Computed values

Crystal  Symmetry  System  Method  Remark  net spin moment [μB per atom]
Sc2Fe2N3Cl3  P-6m2  -  DFT (PBE)  not the ground state  0.69
MgCr2O4  I41/amd  +3% biaxial strain in the (001) plane  DFT-LDA  -  0.00